compound	symmetry	case	functional	remark	result
LaHfNbO6	P-31c	+0.5% biaxial strain in the (0001) plane	GGA-PBEsol	-	lowest optical phonon at the zone centre (negative if imaginary) 65.56 cm⁻¹; mean electronic relative permittivity 4.732; long-wavelength refractive index (mean over directions) 2.175; birefringence (extraordinary less ordinary index) -0.209
BaCa2LaNi	P4/mmm	-	GGA-PBEsol	-	density of states within about 0.4 eV of the Fermi level 0.987 states/eV per atom; highest zone-centre vibration of the computed cell 188.7 cm⁻¹
VF3	Pm-3m	-	GGA-PBEsol	without LO-TO splitting	top optical phonon 527 cm⁻¹
RbScTe2	R-3m	-	HSE	-	theoretical band gap 1.65 eV
MgMnSn	P4/nmm	-	GGA-PBEsol	-	lowest optical phonon at the zone centre (negative if imaginary) 86.27 cm⁻¹
CoTe	P63/mmc	-	GGA-PBEsol	-	density of states within about 0.2 eV of the Fermi level 0.800 states/eV per atom; mean Fermi velocity 3.744 10⁵ m/s; shear modulus (Hill average) 58.71 GPa; Young's modulus (Hill average) 153.9 GPa; elastic constant C11 219.0 GPa; elastic constant C12 99.42 GPa
Fe4AlGaB4	C2/m	-	SevenNet-l3i5 (machine-learned potential)	-	energy of formation -0.37 eV per atom
Sc2O2S	P63/mmc	-	PET-OMat-S+D3(BJ) (machine-learned potential)	-	mean lattice thermal conductivity at 300 K 15.07 W/(m K); lattice thermal conductivity across the c axis at 300 K 17.61 W/(m K); lattice thermal conductivity along the c axis at 300 K 9.999 W/(m K); mean lattice thermal conductivity at 300 K with a single isotope of each element 15.26 W/(m K)